First-principles data

Calculations on a nickel-for-zinc substitution in Zn$_4$SeS$_3$ [P-43m] (ordered phase of the alloy) with HSE06 yield a shortest Ni–S bond length, q = 0 of 2.30 Å, an off-center distance of the Ni dopant, charge state 0 of 0.13 Å, a shortest Ni–S bond length, q = -1 of 2.30 Å and an off-center distance of the Ni dopant, charge state -1 of 0.13 Å.